DFT (PBEsol) predicts that a Mg substitutional on Ga in Ga2AlP3 in I-4m2, tetragonal (dopant: Mg, 10%) has a cell length a of 3.877 angstrom, a c-axis length of 16.32 angstrom, a mean dopant-site bond length (CN = 4) of 2.482 angstrom and an atomic volume change ΔΩ/Ω0 of 1.153 %. rev-vdW-DF2 gives a Bi substitutional on Te in MoSeTe in P-6m2, hexagonal (1 of 8 replaced) a cell length a of 3.405 angstrom, a c-axis length of 13.66 angstrom, a mean dopant-site bond length (CN = 3) of 2.873 angstrom and an atomic volume change ΔΩ/Ω0 of 0.351 %. DFT (PBEsol) predicts that a Nb substitutional on Ta in TaMoN2 in P-6m2, hexagonal (1 of 9 replaced) has a cell length a of 2.893 angstrom, a c-axis length of 5.686 angstrom, a mean dopant-site bond length (CN = 6) of 2.210 angstrom and an atomic volume change ΔΩ/Ω0 of -0.039 %. DFT (PBE) predicts that a Mg substitutional on Cu in ScCu2InO4 in P-3m1, trigonal (dopant: Mg, 25%) has a cell length a of 3.297 angstrom, a c-axis length of 11.72 angstrom, a mean dopant-site bond length (CN = 2) of 1.975 angstrom and an atomic volume change ΔΩ/Ω0 of 1.894 %.